DFT results

With DFT (LDA), we obtain for CuAgCdGeS3Se (space group P1) a mixing energy relative to Ag2CdGeS3Se and Cu2CdGeS3Se in the Cm structure of -0.882 meV/atom.